DFT results

When CaPdCuZn (#160) is calculated with r2SCAN+SOC, the formation energy is -0.41 eV atom⁻¹.

When Zr4NiRu (I422) is calculated with HSE06, the cell volume per atom is 19.3 Å3/atom.

When inverse Heusler Ti₂CoSi (in the Ti₂CoGa lattice) is calculated with PBEsol, the theoretical E_gap is 0.00 eV.

When MgTiCu₂ (#225) is calculated with PET-OMAD-S (machine-learned potential) (remark: without LO-TO splitting), the highest Γ-point phonon frequency is 304 1/cm.